We ran r²SCAN+rVV10 on a free-standing (011) slab of polar orthorhombic (Pca21) ZrO₂ with 8 cation layers (polar axis [001], adsorbates: F⁻ (positive face) and H⁺ (negative face), 1 each per 38 Å²) (remark: not checked against measurements; sensitive to the arrangement of H; the k-mesh can miss a band edge) and found that its ionization energy at the positive polar face is 8.17 eV, its IP (P⁻ surface) is 5.79 eV, its P+ surface electron affinity is 4.34 eV, its Eea (negatively polarised face) is 1.96 eV and its computed energy band gap (counting any surface states) is 3.83 eV.

We ran LAK on r²SCAN geometries on an O atom (neighbours Zn at 1.87 Å (which has 3 O), Zn at 1.95 Å (4 O), Ga at 2.04 Å (3 O); 2.96 Å from the defect) at an O vacancy (charge 0; the missing O was bonded to 1 In and 2 Ga; nearest metals Ga at 1.5 Å, In at 1.9 Å, Ga at 2.7 Å, Zn at 3.2 Å and Zn at 3.3 Å) in InGaZnO₄ (amorphous, low density, 4.75 g/cm³) (remark: such values missed their lab check; a learned potential made the glass) and found that its nuclear quadrupole coupling constant C_Q of ¹⁷O is 3.06 MHz and its quadrupolar asymmetry parameter ηQ is 0.60.